r2SCAN run on (100)-oriented orthorhombic ZnSrBaP2 surface [Cmc21, No. 36], 4.2 Å thick film finished: ionization potential = 2.50 eV
SOGGA run on (001)-oriented tetragonal TaSc8 surface [I4/mmm, No. 139], 6.7 Å thick film finished: density of electronic states g(E) within roughly 0.2 eV on either side of the Fermi level = 2.086 states/eV per atom
r2SCAN run on (101)-oriented tetragonal MnTa4Si surface [P4/mcc, No. 124], 5.8 Å thick film finished: γ_surf = 2.74 J m⁻²
r2SCAN run on tetragonal Ga4AgIr3La2 [P-4m2, No. 115] finished: unit cell dimension a = 4.311 angstrom, unit-cell edge length c = 10.44 angstrom
PBEsol run on hexagonal NiZr2P2 [P63/mmc, No. 194] finished: theoretical bandgap energy = 0.00 eV
PBEsol run on (11-20)-oriented rhombohedral ZnCd4SeTe4 surface [R3m, No. 160], 6.7 Å thick film finished: γ_surf = 0.29 J m⁻²
MS0 run on rhombohedral BiYbBa2O6 [R-3, No. 148], neutral H interstitial, 30-atom supercell finished: density of electronic states g(E) within roughly 0.4 eV on either side of the Fermi level = 0.155 states/eV per atom
HSE06 run on Sc3Hf2ZrN6 [C2/m], neutral N vacancy (site 2 of 2), 36-atom cell, from the pure elements (remark: doubtful: it includes the strain energy of another functional's geometry) finished: energy of formation = 3.87 eV
r2SCAN run on (010)-oriented rhombohedral Hg4MgTe5 surface [R3m, No. 160], 4.6 Å thick film finished: CBM depth below vacuum = 3.55 eV
r2SCAN run on (11-20)-oriented hexagonal VInSe2 surface [P-6m2, No. 187], 6.6 Å thick film finished: density of electronic states g(E) within roughly 0.2 eV on either side of the Fermi level = 0.383 states/eV per atom
HSE06 run on (110)-oriented tetragonal PdRh3 surface [P4/mmm, No. 123], 3.8 Å thick film finished: work function = 5.03 eV
r2SCAN run on (110)-oriented rock-salt radium oxide surface, 22.1 Å thick film finished: ionization potential = 2.50 eV
HSE06 run on monoclinic ZnLiKO2 [C2/m, No. 12], B replacing Zn, 1 out of 6 finished: theoretical largest spacing between adjacent energy levels near the Fermi level = 3.473 eV, theoretical ε(lowest unoccupied) − ε(highest occupied) = 0.000 eV
r2SCAN run on tetragonal Au4PbTi11 [I41/amd, No. 141], two widely spaced dopants finished: density of electronic states g(E) within roughly 0.4 eV on either side of the Fermi level = 1.006 states/eV per atom
PBEsol run on rhombohedral Al2Nb2Ti3C3 [R-3m, No. 166], neutral antisite Ti on the Al sublattice, 40-atom supercell, referenced to the pure elements finished: energy of formation = 1.21 eV
r2SCAN run on SrY4Rh5 [P4/mmm] finished: volume = 20.6 Å^3/atom
MACE-MPA-0 (machine-learned potential) run on (100)-oriented tetragonal Y2La2Ge2O surface [I4/mmm, No. 139], 4.5 Å thick film finished: γ_surf = 0.77 J m⁻²
PBEsol run on rhombohedral BaNa4As2 [R-3m, No. 166], neutral vacancy on the As sublattice, 28-atom supercell finished: total spin moment ms of the cell = 0.922 μB, maximum local spin moment = 0.029 μB
BEEF-vdW run on Hf2CuZn6 [P-3m1], (10-10) surface, 9.2 Å film (remark: doubtful: it includes the strain energy of another functional's geometry) finished: γ_surf = 1.34 J m⁻²
HSE06 run on cubic IrBaGe [P213, No. 198], Ca replacing Ba, 1 out of 8 finished: ΔE_sub = 0.01 eV
r2SCAN+rVV10 run on HfSnTe4 [P3m1], Al substituting for Sn, 1 in 4 (remark: doubtful: it includes the strain energy of another functional's geometry) finished: ΔE_sub = -0.53 eV
PBEsol run on (10-10)-oriented hexagonal Rh2Cr surface [P-62m, No. 189], 12.2 Å thick film finished: γ_surf = 2.70 J m⁻²
r2SCAN+SOC run on tetragonal SnAlZn2Ba [I4mm, No. 107], Ga replacing Al, 1 out of 5 finished: density of electronic states g(E) within roughly 0.4 eV on either side of the Fermi level = 0.323 states/eV per atom
r2SCAN+D3(BJ) run on trigonal Pt5SSe8Te [P3m1, No. 156], neutral vacancy on the Pt sublattice (site 2 of 5), 45-atom supercell finished: average outward movement of the atoms coordinating the defect site = 0.073 angstrom, maximum host-atom displacement = 0.316 angstrom